Calculated properties

Formula; Space group; System; Method; Remark; Unpaired electrons (charge 0); Unpaired electrons (charge -1)
Sr6YRh(BO3)6; R-3; Li on Sr's site; r2SCAN with HSE06 band edges; further charges may be stable; 1; 0.00